First-principles data

Within MEAM (force field), TiNiAl2(100) (I4/mmm) (6.5 Å film) is found to have a surface energy γ of 1.30 J m⁻².
The (110) surface of L10 AuCu (P4/mmm) (4.0 Å film) was studied in DFT (LDA) (remark: doubtful: it includes the strain energy of another functional's geometry), where its surface energy γ equals 1.59 J m⁻².
ordered Sc0.5In0.5N(11-20) (R-3m) (6.5 Å film) was studied in MACE-MPA-0 (machine-learned potential), where its surface energy γ equals 1.59 J m⁻².
Within PET-OMat-S (machine-learned potential), NiAl5(100) (C2/m) (13.3 Å film) is found to have a surface energy γ of 0.67 J m⁻².